According to PBEsol, trigonal NbVC (space group P3m1) has a density of states within about 0.2 eV of the Fermi level of 0.608 states/eV per atom and a mean Fermi velocity of 2.345 10⁵ m/s.
According to PBEsol, the (110) zircon-type yttrium orthovanadate surface (7.5 Å film) has an ionization potential of 7.50 eV.
According to PBEsol, the (110) B2 AuMg surface (space group Pm-3m) (4.6 Å film) has a density of states within about 0.2 eV of the Fermi level of 0.370 states/eV per atom.
At the PBE level, the (001) rock-salt indium nitride surface (space group Fm-3m) (18.6 Å film) shows a work function of 4.15 eV.
According to HSE06@PBE, the (010) surface of Ga4AlAs5 (space group Cm) (6.0 Å film) has a calculated band gap of 0.81 eV. In experiments on Al0.2Ga0.8As (alloy, F-43m), the band gap is 1.7 eV (film, host layers of quantum well solar cell).
At the PBEsol level, the (10-10) rhombohedral MgAl surface (space group R-3m) (14.0 Å film) shows a surface energy of 0.87 J/m2.
According to PBEsol, L12 PtNi3 (space group Pm-3m) has a magnetic moment of 0.62 μB/atom. In the lab, it shows a saturation moment per atom of 0.38 μB (Cu3Au type (L1_2), ordered, annealed, ordered; extrapolated to 0 K).
At the HSE06@PBE level, β-lithium phosphate shows a calculated widest gap near the Fermi level of 7.693 eV and a calculated gap between filled and empty levels of 7.693 eV. Experiment gives Li3PO4 (γ, Pnma) a band gap of 8.0 eV (single crystal).
According to HSE06@PBE, the (11-20) facet of rhombohedral CsSbF6 (cesium hexafluoroantimonate) (space group R-3) (7.6 Å film) has an ionization potential of 11.35 eV.
According to PBEsol, rhombohedral BiRuAl2O6 (space group R3) has a lattice constant a of 5.193 Å and a lattice constant c of 13.41 Å.
According to PBE, the (0001) ilmenite-type magnesium metastannate surface (9.3 Å film) has an electron affinity of 2.70 eV.
According to PBE, a neutral vacancy on the zinc sublattice (V_Zn) (6-fold site) in hexagonal Ni3Zn2O8 (space group P63mc) (26-atom cell, from the pure elements) has a formation energy of 5.16 eV.